Crystal, Symmetry, Theory, Result
ZnCd5Se5Te, Cm, HSE06@PBE, calculated band gap 1.24 eV
TlScF4, P4/mmm, LDA, mean electron effective mass 0.58 m_e